When non-polar orthorhombic (Pbcn) ZrO2 with Sc on 12.5% of the cation sites and F on 6.25% of the anion sites (stress-free, one quasi-random Zr28Sc4O60F4 cell) is calculated with r2SCAN+rVV10, the average volume per cation is 36.65 Å^3.

We ran r2SCAN+rVV10 on polar orthorhombic (Pca21) HfO2 with Lu on 3.12% of the cation sites and Nb on 3.12% of the cation sites (stress-free, one quasi-random Hf30LuNbO64 cell) and found that its average volume per cation is 33.15 Å^3 and its average anion off-centring along the polar direction, relative to the fluorite sites is 0.287 Å.